Computed values

Crystal, System, Functional, Remark, Energy change on desorption of the etch product [eV]
(110) facet of MgF2, "reaction Mg(dmae)2* → Mg vacancy + Mg(dmae)2(g) (dmae = 2-dimethylaminoethoxide) at a top Mg atom (originally bonded to 5 F), lateral cell area of 1.58 nm²", RPBE//r2SCAN+rVV10, not checked against measurements; a state may be metastable, 2.61
(10-14) facet of CoCl2, "reaction Co(OH)* + Cl* → Co vacancy + CoCl(OH)(g) at a top Co atom (originally bonded to 5 Cl), lateral cell area of 1.49 nm²", HSE06-D3(BJ)//r2SCAN+rVV10, not checked against measurements, 3.46
"alpha-AlF3 (01-12), 6-fold coordinated site", "reaction Al(dmae)3* → Al vacancy + Al(dmae)3(g) (dmae = 2-dimethylaminoethoxide) at a top Al atom (originally bonded to 6 F), lateral cell area of 1.92 nm²", RPBE//r2SCAN+rVV10, not checked against measurements; a state may be metastable, 1.23
Ni(111) with an adatom, "reaction NiCl2(N2H4)2* → NiCl2(N2H4)2(g) at the added Ni atom (originally bonded to 3 Ni), lateral cell area of 1.30 nm²", RPBE//r2SCAN+rVV10, not checked against measurements; a state may be metastable; another spin state is close in energy, 0.47
CuBr(110), "reaction Cu(py)2* + Br* → Cu vacancy + CuBr(py)2(g) (py = pyridine) at a top Cu atom (originally bonded to 3 Br), 1.78 nm² cell", RPBE//r2SCAN+rVV10, "not checked against measurements; the whole slab distorted, so it may not be the real surface", -0.24
amorphous GaF3, "reaction Ga(HCOO)* + 2 F* → Ga vacancy + GaF2(HCOO)(g) at a top Ga atom (originally bonded to 5 F), 1.39 nm² cell", r2SCAN+rVV10, not checked against measurements; one site of one small amorphous model, 3.08
α-PdCl2(110), "reaction Pd(CF3COO)* + Cl* → Pd vacancy + PdCl(CF3COO)(g) at a top Pd atom (originally bonded to 4 Cl), 1.55 nm² cell", rev-vdW-DF2//r2SCAN+rVV10, not checked against measurements, 4.15
bare MgO(100), "reaction MgCl2(NMe3)2* + 2 H* (on O) → Mg vacancy holding 2 H + MgCl2(NMe3)2(g) at a top Mg atom (originally bonded to 5 O), 1.41 nm² cell", r2SCAN+rVV10, not checked against measurements; a state may be metastable, 1.90
surface-fluorinated monoclinic ZrO2(-111) (F coverage: 18.0 atoms/nm²), "reaction Zr(hfac)2* + 2 F* → Zr vacancy + ZrF2(hfac)2(g) at a top Zr atom (originally bonded to 6 F; already out on the surface, 6.4 Å from its lattice site), on a reconstructed surface, cell area 1.33 nm²", ωB97M-V//r2SCAN+rVV10, "not checked against measurements; crowded by its periodic images; the last uptake includes an O atom's return to its site; the surface has many rebuilt forms, and lower ones may exist; the surface is metastable, as it has a lower form", 3.49
non-crystalline HfOF2, "reaction Hf(HCOO)4* → Hf vacancy + Hf(HCOO)4(g) at a top Hf atom (originally bonded to 6 F), lateral cell area of 1.39 nm²", ωB97M-V//r2SCAN+rVV10, not checked against measurements; one site of one small amorphous model, 4.57
(10-14) facet of FeCl2, "reaction Fe(CH3CN)* + 2 Cl* → Fe vacancy + FeCl2(CH3CN)(g) at a top Fe atom (originally bonded to 5 Cl), lateral cell area of 1.50 nm²", rev-vdW-DF2//r2SCAN+rVV10, not checked against measurements; includes a rearrangement of the surface; its electronic state is in doubt; the vacancy's form may be peculiar to r2SCAN+rVV10, 1.21
(110) facet of CuI, "reaction Cu(CH3)* → Cu vacancy + Cu(CH3)(g) at a top Cu atom (originally bonded to 3 I), lateral cell area of 1.52 nm²", r2SCAN+rVV10, not checked against measurements; includes a rearrangement of the surface; the vacancy's form may be peculiar to r2SCAN+rVV10, 2.97